{"formula": "Ca₅MgSTe₅", "sg": "Cm", "xc": "DFT (PBEsol)", "atomic volume [Å³/atom]": 29}
{"formula": "BBi₂Ni₆", "sg": "Fm3̄m", "xc": "PET-OMat-S (machine-learned potential)", "formation energy [eV atom⁻¹]": 0.1}
{"formula": "CrPt₆V", "sg": "P4/mmm", "xc": "hybrid DFT (HSE06)", "atomic volume [Å³/atom]": 15}
{"formula": "CeAuOS", "sg": "Cmme", "case": "+1.8% shear strain between [010] and [001]", "xc": "DFT (r2SCAN)", "near-Fermi-level density of states (DOS, window half-width ≈ 0.2 eV) [states/eV per atom]": 1.808, "DOS spin polarization near EF [%]": 87.14, "maximum atom-resolved spin moment [μ_B]": 0.728}